Calculations on the complex formed by interstitial sodium and substitutional gold in diamond cubic Si (space group Fd-3m) (charge -1, spin 1/2, about C1 symmetry, nucleus: Na with 9 Si at 2.52 to 2.78 Å and 1 Au at 2.57 Å, part of the defect, 2.77 Å from the atom with the most spin) with DD-PBE0 on HSE06 geometries yield a C_Q(²³Na) of -3.12 MHz and a spin density integrated over the atom's Voronoi cell of 0.014 electrons.